Simulation summary

[DFT (r2SCAN)] SrY2Sn9 in P4/mmm, In substituting for Sn (site 1 of 4), 1 in 18: electronic density of states near the Fermi level (within about 0.4 eV) = 0.430 states/eV per atom
[mBJ] CsKMg2Sb2 in P4mm: conduction-band effective mass = 0.32 m₀
[PBEsol+D3(BJ)] magnesium copper aluminum germanide Mg3CuAl3Ge2 in P-62m, hexagonal: bulk modulus = 82 GPa
[MACE-MPA-0 (machine-learned potential)] La2Y2Sb3Bi in I4/mmm: volume = 33.1 Å^3/atom
[DFT-PBEsol] MoNi3Ga2 intermetallic in P4/mmm, tetragonal: volume = 12.1 Å^3/atom
[DFT (r2SCAN)] calcium yttrium hafnium arsenide Ca3YHf2As6 in C2/m, monoclinic, (010) facet, 5.9 Å film: vacuum work function = 4.46 eV
[r2SCAN+rVV10] W4STe7 in Cm, monoclinic, neutral vacant tungsten site (site 2 of 4), 24-atom cell, from the pure elements: ΔEf = 2.49 eV
[rVV10] La3Pt3Bi4 in I-43d: electronic density of states near the Fermi level (within about 0.4 eV) = 0.799 states/eV per atom
[hybrid DFT (HSE06)] Ga2Si2O7 in P21/c, monoclinic, (010) facet, 14.1 Å film: mean nearest-neighbor separation = 1.667 Å, height difference between the highest and lowest nuclei in the film = 13.30 Å, minimum interatomic distance = 1.578 Å
[r2SCAN+D3(BJ)] TiMoSe4 in Cm: lattice constant a = 12.77 Å, lattice parameter b = 3.364 Å, lattice constant c = 5.912 Å, density = 6.093 g/cm^3, mean nearest-neighbor separation = 2.528 Å, β angle of the conventional unit cell = 99.39 deg
[DFT-PBEsol] SrCrMn2F8 in Cmmm, (100) surface, 10.5 Å film (remark: not the ground state): ionization energy = 3.70 eV
[DFT (r2SCAN)] ScHfAu4 intermetallic in C2/m, monoclinic: electronic density of states near the Fermi level (within about 0.2 eV) = 0.178 states/eV per atom
[PBEsol+DMFT] CoNi2Cu2 intermetallic in P-3m1, trigonal, (10-10) facet, 8.6 Å film: largest persistent d-electron local moment in the paramagnet = 1.298 μB, max. d-shell μ_inst = 1.763 μB, quasiparticle mass enhancement = 2.871
[HSE12] BiSeBr in P63mc, sheet, 1 layer (remark: doubtful): ionization energy = 7.21 eV
[r2SCAN-L] Hf12IrPt3 intermetallic in Fm-3, cubic (remark: doubtful: it includes the strain energy of another functional's geometry): ΔE_mix vs. Pm-3n Hf3Pt and Pm-3n Hf3Ir = 0.163 meV/atom
[GW (G0W0 from PBEsol)] calcium magnesium sulfide Ca2MgS3 in Immm, orthorhombic: computed bandgap energy = 4.11 eV
[DFT-PBEsol] MgY4Te5 in I4/m: electronic density of states near the Fermi level (within about 0.2 eV) = 0.551 states/eV per atom, Voigt–Reuss–Hill shear modulus = 24.42 GPa, E_VRH = 64.82 GPa, elastic modulus C11 = 125.8 GPa, elastic modulus C12 = 39.15 GPa, elastic modulus C13 = 20.74 GPa
[HISS] FeNi2 intermetallic in Cmcm, orthorhombic, (001) facet, 3.5 Å film: computed bandgap energy = 0.00 eV
[DFT (r2SCAN)] BaSr2In3Sn3H3 in R3: directionally averaged hole effective mass (harmonic mean) = 0.088 m₀, ΔE_mix vs. P3m1 BaInSnH and P3m1 SrInSnH = 0.455 meV/atom
[optB88-vdW] Ca6PdBi2 intermetallic in P-62m, hexagonal, (10-10) facet, 14.5 Å film: electronic density of states near the Fermi level (within about 0.2 eV) = 0.591 states/eV per atom
[DFT (r2SCAN)] In3Se4 in C2/m, (110) surface, 11.4 Å film: surface energy = 0.24 J/m^2
[DFT (r2SCAN)] Sc2SbS in Pnma, orthorhombic: E_form = -1.64 eV atom⁻¹
[DFT-PBEsol] D019 Fe3Sn in P63/mmc, hexagonal, platinum dopant on a tin site, 1 in 6 (remark: doubtful): cell spin magnetic moment = 39.01 μB
[DFT (r2SCAN)] cesium thallium titanium chloride Cs2TlTiCl6 in Fm-3m, cubic, zirconium dopant on a titanium site, 1 in 4 (remark: doubtful: the run may have ended in a false, metastable or unconverged electronic or spin state): computed ε(lowest unoccupied) − ε(highest occupied) = 0.000 eV